Computed values

r2SCAN+rVV10//rev-vdW-DF2 run on reaction C5H6* → C5H5* + H* on the Pt(111) surface (remark: the same calculation in rev-vdW-DF2 missed its lab check) finished: activation barrier from the adsorbed reactant = 0.79 eV, energy of the transition state relative to the gas-phase reactant = -2.03 eV
rev-vdW-DF2 run on the reaction Ni(tmeda)(CH3)Cl* → Ni(tmeda)Cl* + CH3* on Ni(111), tmeda: tetramethylethylenediamine (remark: this method missed its lab check; the barrier may be far too high, as the path may not begin at the reactant's lowest pose; the saddle is mainly another motion than the bond's breaking; further bonds break past the saddle) finished: activation barrier from the adsorbed reactant = 0.67 eV